We ran DFT-r2SCAN on V2SiS4 [Fd-3m] and found that its enthalpy of formation is -1.03 eV/atom.

We ran HSE06, with r2SCAN's spin-orbit correction on Cu<sub>2</sub>InGaS<sub>4</sub> [#82] (light: 638, lifetime: 1, gap: HSE06, bands: semilocal) and found that its calculated band-gap energy (E<sub>g</sub>) in the PV cell is 1.66 eV.

When the Fe<sub>3</sub>NbO<sub>6</sub>(11-1) surface [#9] is calculated with DFT-r2SCAN (remark: may be polar), the surface energy is 1.08 J m-2.

We ran r2SCAN+rVV10 on Ga<sub>3</sub>SbSe<sub>3</sub> [#160] and found that its enthalpy of formation is -0.51 eV/atom.

We ran r2SCAN+U on Mg<sub>3</sub>Fe<sub>5</sub>Mo<sub>4</sub>O<sub>16</sub> [#2] and found that its incompressibility is 179 GPa.

We ran an optimally tuned hybrid (PBE-based) on α-SrHfSe<sub>3</sub> and found that its tuned short-range exact-exchange mixing parameter is 36.2 % and its spread of the Wannier function used for tuning is 2.62 Å².

We ran DFT-r2SCAN on Mg<sub>2</sub>Ta<sub>2</sub>O<sub>5</sub> [#12] and found that its cell volume per atom is 11.0 Å^3/atom.

We ran DFT-r2SCAN on InMo(BO<sub>3</sub>)<sub>2</sub> [#15] and found that its cell volume per atom is 10.3 Å^3/atom.

When La2NiMnO6 [P-62c] is calculated with r2SCAN+U, the calculated lowest direct bandgap is 2.14 eV.

We ran DFT-r2SCAN on ZnTaN<sub>2</sub> [#156] and found that its density ρ is 10.06 g/cm^3, its cohesive energy is 5.39 eV/atom and its total density of states (TDOS) at E<sub>F</sub> is 0.381 per eV per atom.

We ran r2SCAN+rVV10 on CmSBr [#59] and found that its incompressibility is 25 GPa.

When Cd3Cr9TeS15 [Pm] is calculated with DFT-HSE06, the max. atomic moment is 3.37 μ_B, the J<sub>s</sub> is 0.59 T and the E(lowest non-FM order) − E(FM) is 4 meV per magnetic atom.

When magnesium manganese hydride (Mg2MnH7) [P4_2nm, #102] is calculated with DFT-r2SCAN, the density ρ is 2.52 g/cm^3, the formation energy ΔE<sub>cp</sub> relative to the most competing phases is -5 meV atom⁻¹ and the cohesive energy is 2.52 eV/atom.

We ran r2SCAN+U on Ti<sub>2</sub>GeO<sub>3</sub> [#38] and found that its density ρ is 4.56 g/cm^3 and its formation energy ΔE<sub>cp</sub> relative to the most competing phases is 52 meV atom⁻¹.

We ran DFT-HSE06 on NaSrSnRuO<sub>6</sub> [#4] and found that its magnetic moment is 0.00 μB/atom.

We ran DFT-r2SCAN on Fe<sub>4</sub>Co<sub>8</sub>Al<sub>3</sub>P [#166] and found that its shear modulus is 113 GPa and its tensile modulus is 287 GPa.

When FeV(BO<sub>3</sub>)<sub>2</sub> [#148] (element: V) is calculated with PBEsol+U+V, the average linear-response Hubbard U is 6.14 eV, the average intersite interaction V with the ligands from linear-response theory is 1.07 eV and the d character of the VBM (PBEsol+U+V) is 17 %.

When FeTa<sub>3</sub>O<sub>6</sub>F<sub>6</sub> [#160] is calculated with r2SCAN+U+rVV10, the density ρ is 4.56 g/cm^3.

We ran CCSD(T) on pairs of molecules (with Hartree-Fock, MP2 and D4 for the rest) on dry ice (CO<sub>2</sub>) and found that its lattice energy from coupled cluster with singles, doubles and perturbative triples is 28.8 kJ/mol.

When Sc<sub>2</sub>Si [#148] is calculated with DFT-r2SCAN, the calculated bandgap is 0.00 eV.

We ran DFT-r2SCAN on In<sub>3</sub>Nb<sub>3</sub>W<sub>3</sub>N<sub>8</sub> [#143] (ISPIN = 1) and found that its enthalpy of formation is -0.66 eV/atom.

We ran DFT-r2SCAN on Y<sub>2</sub>Pt<sub>3</sub>Si [#7] and found that its density ρ is 11.34 g/cm^3, its formation energy ΔE<sub>cp</sub> relative to the most competing phases is 87 meV atom⁻¹, its cohesive energy is 6.21 eV/atom and its total density of states (TDOS) at E<sub>F</sub> is 0.49 per eV per atom.

We ran r2SCAN+U on TlNiInI<sub>6</sub> [#2] and found that its magnetic moment is 0.00 μB/atom.

When the (011) surface of K8Pb2O7(O2) [P1] is calculated with DFT-r2SCAN, the surface energy is 0.37 J m-2.

When pyrochlore Cd<sub>2</sub>Ru<sub>2</sub>O<sub>7</sub> is calculated with DFT-r2SCAN, the calculated lowest direct bandgap is 0.49 eV.

When CoMnBO5 [P21/c] is calculated with r2SCAN+U, the density ρ is 4.99 g/cm^3 and the formation energy ΔE<sub>cp</sub> relative to the most competing phases is 37 meV atom⁻¹.

We ran DFT-r2SCAN on CrRuAl<sub>3</sub> [#99] and found that its cell volume per atom is 14.1 Å^3/atom.

We ran DFT-r2SCAN on the rhombohedral AlF<sub>3</sub>(01-12) surface (remark: may be polar) and found that its surface energy is 2.73 J m-2.

When Cs<sub>2</sub>MnTe<sub>2</sub> [#72] is calculated with DFT-HSE06, the calculated bandgap is 3.16 eV.

When GeSbTe [#164] is calculated with vdW-DF3-opt2, the density ρ is 6.15 g/cm^3, the formation energy ΔE<sub>cp</sub> relative to the most competing phases is 24 meV atom⁻¹ and the total density of states (TDOS) at E<sub>F</sub> is 0.08 per eV per atom.

When AgRuTaO<sub>5</sub> [#55] is calculated with DFT-r2SCAN, the cell volume per atom is 13.0 Å^3/atom.

When ScSn3Bi5 [P4/nmm] is calculated with r2SCAN+rVV10, the enthalpy of formation is -0.09 eV/atom.